Computed values

Within PBE, Al4Ba2MgSi (Pmmn) is found to have an atomic volume of 26 Å³ per atom. F6PbSnSr (P4/nmm) was studied in r2SCAN+rVV10, where its atomic volume equals 16 Å³ per atom.